Calculated properties

When Al3AsInSb3 (space group R3m, No. 160) is calculated with r²SCANh (remark: doubtful: it includes the strain energy of another functional's geometry), the energy of mixing from In4Sb3As and Al4Sb3As in the P-43m structure is 5.568 meV/atom.